Calculated properties

[the RPA on a reaction (on r²SCAN's orbitals)] K3Ir2H9 (space group P63/mmc): reaction energy for H2 release in the random phase approximation = 0.27 eV per molecule